Calculated properties

[DFT-r2SCAN] CsKH2F4 (space group I422) (remark: doubtful: the cell and its end members may not have kept one structure): ΔH_mix relative to KHF2 (I4/mcm) and CsHF2 (I4/mcm) = 31.10 meV/atom